crystal & symmetry & case & theory & remark & result \\
\hline
intermetallic SrMgAgSn2(100) slab & I-4m2 & 9.2 Å thick film & r²SCAN & - & mean distance to the nearest neighbour 2.921 Å; distance between the film's outermost nuclei 7.460 Å; shortest distance between two atoms 2.760 Å \\
RuIr2Co & - & (100) film, about 8 Å thick ({110} on the underlying tetragonal axes), with Pt for the outermost Ru & GGA-PBEsol & doubtful & mean distance to the nearest neighbour 2.567 Å; height between the outermost atoms 5.616 Å; distance from a replaced site to the nearest atom of the rest of the film 2.652 Å \\
intermetallic NbRuNiAl(100) slab & I-4m2 & 8.0 Å thick film & r²SCAN & - & mean distance to the nearest neighbour 2.544 Å; distance between the film's outermost nuclei 6.266 Å; shortest distance between two atoms 2.493 Å \\
intermetallic ZrNbMn4(10-10) slab & P-3m1 & 8.3 Å thick film & r²SCAN & - & mean distance to the nearest neighbour 2.571 Å; distance between the film's outermost nuclei 7.411 Å; shortest distance between two atoms 2.303 Å \\
scandium zinc oxide Sc2Zn2O5 & P-3m1 & (10-10) surface plane, 8.3 Å thick film & r²SCAN & - & mean distance to the nearest neighbour 1.995 Å; distance between the film's outermost nuclei 7.184 Å; shortest distance between two atoms 1.918 Å \\
Ta3Mo4Cr & P4/mmm & (110) surface, 11.1 Å film & r²SCAN & - & mean distance to the nearest neighbour 2.649 Å; distance between the film's outermost nuclei 9.082 Å; shortest distance between two atoms 2.410 Å \\
LaLuO3 & P3m1 & (11-20) surface, 5.6 Å film & r²SCAN & - & mean distance to the nearest neighbour 2.180 Å; distance between the film's outermost nuclei 4.565 Å; shortest distance between two atoms 2.006 Å \\
intermetallic Au3Ag5(100) slab & I-4m2 & 8.1 Å thick film & r²SCAN & - & mean distance to the nearest neighbour 2.851 Å; distance between the film's outermost nuclei 6.232 Å; shortest distance between two atoms 2.837 Å \\
intermetallic TiAuZn2(110) slab & Fm-3m & 4.4 Å thick film & r²SCAN & - & mean distance to the nearest neighbour 2.681 Å; distance between the film's outermost nuclei 3.063 Å; shortest distance between two atoms 2.670 Å \\
intermetallic Co3Ga2(110) slab & P4/mmm & 7.9 Å thick film & GGA-PBEsol & - & mean distance to the nearest neighbour 2.393 Å; distance between the film's outermost nuclei 6.400 Å; shortest distance between two atoms 2.298 Å \\
intermetallic IrRh4 & - & (110) surface slab, slab thickness ca. 8 Å, Miller indices {210} in the underlying cubic lattice, Co substitution at the outermost Rh positions & GGA-PBEsol & - & mean distance to the nearest neighbour 2.510 Å; height between the outermost atoms 7.049 Å; distance from a replaced site to the nearest atom of the rest of the film 2.447 Å \\
intermetallic MgY2Au(110) slab & P4/mmm & 10.4 Å thick film & r²SCAN & - & mean distance to the nearest neighbour 3.036 Å; distance between the film's outermost nuclei 7.855 Å; shortest distance between two atoms 2.948 Å \\